{"formula": "PbFCl-type EuOCl", "sg": "P4/nmm", "xc": "DFT (PBE)", "largest atomic moment [μB]": 6.05, "magnetisation [T]": 1.28, "size of the spin polarisation at Fermi level [%]": 100, "lead of parallel spins over the best other order [meV per magnetic atom]": 8}
{"formula": "orthorhombic OsUB4", "sg": "Cmmm", "xc": "DFT (r2SCAN)", "largest atomic moment [μB]": 1.52, "magnetisation [T]": 0.00, "size of the spin polarisation at Fermi level [%]": 0.0, "lead of parallel spins over the best other order [meV per magnetic atom]": -8}